Computed values

We ran HSE06-D3(BJ)//r2SCAN+rVV10 on the etch step (*Si)2(*SiCl)SiCl → the surface without it + SiCl2(g) (SiCl2 leaving, with its neighbour's Cl; doped with P; P in place of a subsurface Si, two bonds from the site) on (100) silicon with a 2×1 dimer reconstruction and every dimer atom singly Cl-terminated (in-plane cell area of 1.18 nm²) (remark: for the first to leave a perfect terrace; for very heavy doping, and the dopant's effect is uncertain by about 0.1 eV; its k-points omit Γ, so the gap may be too wide) and found that its computed gap of the thin slab with its surface states (after the step, with any gaseous product gone) is 0.79 eV, its highest occupied level of the slab (after the step, with any gaseous product gone, relative to vacuum) is -5.78 eV and its lowest unoccupied level of the slab (after the step, with any gaseous product gone, relative to vacuum) is -5.00 eV.